Within r²SCAN+U, triclinic Ni16TiSi15O48 (P1) is found to have a bulk elastic modulus of 124 GPa.